Computed values

Zr4Rh7Ge6 (Im-3m) was studied in r²SCAN, where its λ at the reflectance dip equals 390 nm and its R at the reflectance dip equals 45 %.